HSE06 on r²SCAN geometries predicts that the coherent (111) twin boundary in boron nitride [F-43m, cubic] (rotation twin, 3% compression along the plane normal, enthalpy at that constant normal stress) (remark: not checked against measurements) has a planar fault energy of 159 mJ/m².

harmonic transition-state theory on rev-vdW-DF2 predicts that the reaction Mo(NH2)Cl* → Mo(HCl)(NH)* on Mo/N-terminated β-Mo2N(001) (remark: this method missed its lab check on barriers; the program warned about an electronic state) has a lg(k_fwd/s⁻¹) at 200 °C of -13.1, a lg(k_fwd/s⁻¹) at 300 °C of -8.3 and a lg(k_fwd/s⁻¹) at 400 °C of -4.9.

CCSD(T)//PBE0-D3(BJ) predicts that the gas-phase reaction PBr → P + Br has a reaction enthalpy for bond cleavage at 298 K of 252.8 kJ/mol.

DFT (PBEsol) gives Zr solute substituting for Cu at the 60° dislocation with Burgers vector 1/2⟨110⟩ in copper [Fm-3m, cubic] (slip vector 1/2⟨110⟩ on (111), line sense along ⟨110⟩, one defect per 7.6 Å of dislocation length) a shortest interatomic distance to Zr at the core of 2.58 angstrom, a net charge of Zr at the dislocation core from Löwdin population analysis of -0.51 e, a lowest-energy site to core center distance of 3.5 angstrom and an excess Voronoi volume of the lowest-energy site, evaluated in the undecorated dislocation core of 5.9 %.